| Compound | Space group | Case | Functional | Remark | Result | expt. |
|---|---|---|---|---|---|---|
| Sb2S3 | - | sheet, -1% biaxial strain in its plane | PW91 | - | CBM depth below vacuum 4.72 eV | - |
| rhombohedral intermetallic Ag3Cu3Al2 | R-3m, no. 166 | -1.2% equibiaxial strain in (0001) | DFT-PBEsol | - | length of lattice vector a 4.252 angstrom; cell parameter along the c axis 21.39 angstrom; ρ 8.453 g/cm3; mean NN distance 2.563 angstrom; distance from copper to the closest atom in its first coordination shell 2.528 angstrom; distance from Cu to its farthest first-shell neighbor 3.191 angstrom | - |
| trigonal ordered Hg0.25Zn0.75S | P3m1, no. 156 | (0001) biaxial strain, ε∥ = +1.5%, ε⊥ = 0 | DFT-PBE | - | mh* (harmonic average over directions) 0.391 m_e; E(ε) − E(0) 3.916 meV/atom; average of the two in-plane principal stresses (tension taken as positive) 2.012 GPa | - |
| monoclinic caesium dihydrogen arsenate (CsH2AsO4) | P21, no. 4 | - | DFT-PBE | - | formation enthalpy -1.38 eV per atom | - |
| SnS | - | sheet | HSE06@PBE | - | calculated band gap 1.89 eV | - |
| tetragonal intermetallic Fe2Co2PtNi3 | P4mm, no. 99 | - | DFT-r2SCAN | - | mean density of states in a window of roughly ±0.2 eV centred on EF 0.551 states/eV per atom; spin polarisation near the Fermi level -50.08 %; highest spin moment of any atom 3.216 Bohr magnetons | - |
| monoclinic ordered In0.75Ga0.25Te0.5Se0.5 | Cm, no. 8 | - | PBE0 | - | calculated direct gap Eg,dir 1.393 eV | - |
| tetragonal ordered Sn0.5Ge0.25Si0.25 | P-4m2, no. 115 | - | DFT-PBEsol | without LO-TO splitting | highest phonon wavenumber at q = 0 (without LO–TO splitting) 330 cm^-1 | - |
| orthorhombic copper aluminum silicide (Cu6AlSi) | Pmm2, no. 25 | - | SevenNet-l3i5 (machine-learned potential) | - | shear modulus (VRH average) 32.74 GPa; VRH Young's modulus 91.17 GPa | - |
| monoclinic ordered PbS0.5Se0.5 | C2/m, no. 12 | - | PET-OMat-S (machine-learned potential) | - | formation enthalpy -0.55 eV per atom | - |
| monoclinic potassium yttrium mercury chloride (KYHg2Cl8) | Cm, no. 8 | - | DFT-PBE | doubtful: it includes the strain energy of another functional's geometry | formation enthalpy -1.38 eV per atom | - |
| BN | - | sheet, +3% biaxial strain in its plane | PET-MAD-S 1.6 (machine-learned potential) | - | min. optical phonon freq. at Γ (imag. as negative) 718.4 cm^-1 | - |
| orthorhombic scandium niobium hydride (ScNbH2) | Pmmm, no. 47 | - | PET-MAD-S 1.6 (machine-learned potential) | - | atomic volume 11.6 Å^3/atom | - |
| K2PtC2 | P-3m1 | +3.6% shear strain between [11-20] and [1-100] | PET-MAD-S 1.6 (machine-learned potential) | - | E(ε) − E(0) 1.012 meV/atom; shear stress component 0.390 GPa | - |
| cubic palladium disulfide | - | - | SCAN | doubtful: it includes the strain energy of another functional's geometry | formation enthalpy -0.29 eV per atom | PdS2 (Pbca): formation enthalpy -78.211 kJ/mol (298 K) |
| tetragonal NaAsTe2 | P4/mbm, no. 127 | pressure: 3 GPa | SCAN | - | mean density of states in a window of roughly ±0.2 eV centred on EF 0.541 states/eV per atom | - |
| orthorhombic ordered W0.5Mo0.5N | Pmm2, no. 25 | - | PET-OMat-S (machine-learned potential) | - | atomic volume 10.3 Å^3/atom | - |
| orthorhombic vanadium(IV) oxide (VO2) | Pmc21, no. 26 | - | DFT (LDA) | not the ground state; doubtful: the cell's symmetry or starting geometry may have kept it from a lower structure | mean density of states in a window of roughly ±0.4 eV centred on EF 0.888 states/eV per atom; highest spin moment of any atom 0.578 Bohr magnetons | - |
| Ni4TiGeO8 | F-43m | +2.25% biaxial strain in the (111) plane, other dimensions held | PET-OMat-S (machine-learned potential) | - | E(ε) − E(0) 12.84 meV/atom; average of the two in-plane principal stresses (tension taken as positive) 8.267 GPa | - |
| cubic dipotassium hexabromoplatinate | - | -1.5% equibiaxial strain in (001) | DFT (LDA) | - | E(ε) − E(0) 1.386 meV/atom; average of the two in-plane principal stresses (tension taken as positive) -0.527 GPa | - |
| WMo2S6 | - | sheet, +2.4% biaxial strain in its plane | GFN1-xTB (tight binding) | - | calculated direct gap Eg,dir 1.341 eV | - |
| rhombohedral scandium indium gallium oxide (ScIn2GaO6) | R3, no. 146 | - | DFT-PBE | - | min. optical phonon freq. at Γ (imag. as negative) 133.6 cm^-1; average electronic part of the relative permittivity 4.821; mean long-wavelength refractive index 2.196; signed birefringence (nε − nω) -0.064 | - |
| CuO | - | sheet, on the lattice of SnO | MS2 | - | mean density of states in a window of roughly ±0.2 eV centred on EF 0.410 states/eV per atom | - |
| rock-salt barium monotelluride | Fm-3m, no. 225 | - | DFT (LDA) | - | Poisson's ratio (Voigt–Reuss–Hill average) 0.270; longitudinal acoustic velocity (polycrystalline average) 3.351 km/s; S-wave velocity of the polycrystalline material 1.880 km/s; Debye temperature from elastic constants 180.6 K | - |